First-principles data

Formula, Space group, Theory, Result
FeSe2 (iron diselenide), Cmce, r²SCAN+rVV10, vertical distance between the top and bottom atoms of a layer 2.77 Å; interlayer d-spacing of the bulk 5.77 Å; closest interlayer contact distance 3.49 Å
AgBSe2, P-1, r²SCAN+rVV10, vertical distance between the top and bottom atoms of a layer 3.68 Å; interlayer d-spacing of the bulk 5.26 Å; closest interlayer contact distance 3.52 Å
intermetallic BaCaNi, P21/m, r²SCAN+rVV10, vertical distance between the top and bottom atoms of a layer 5.23 Å; interlayer d-spacing of the bulk 8.20 Å; closest interlayer contact distance 4.46 Å
LaHBrF, R-3m, r²SCAN+rVV10, vertical distance between the top and bottom atoms of a layer 7.64 Å; layer strain upon isolation from the bulk 0.0 %; interlayer d-spacing of the bulk 10.74 Å; closest interlayer contact distance 3.89 Å
C22H24Er2O16, P-1, r²SCAN+rVV10, vertical distance between the top and bottom atoms of a layer 12.48 Å; interlayer d-spacing of the bulk 9.24 Å; closest interlayer contact distance 1.64 Å
manganese tantalum selenide (MnTa2Se6), C2/m, r²SCAN+rVV10, vertical distance between the top and bottom atoms of a layer 3.41 Å; layer strain upon isolation from the bulk 0.0 %; interlayer d-spacing of the bulk 6.09 Å; closest interlayer contact distance 3.48 Å
Ba(NH3)2S2, P-1, r²SCAN+rVV10, vertical distance between the top and bottom atoms of a layer 7.49 Å; interlayer d-spacing of the bulk 7.34 Å; closest interlayer contact distance 2.08 Å
ZrSe2S, P21/m, r²SCAN+rVV10, vertical distance between the top and bottom atoms of a layer 6.06 Å; interlayer d-spacing of the bulk 9.28 Å; closest interlayer contact distance 3.90 Å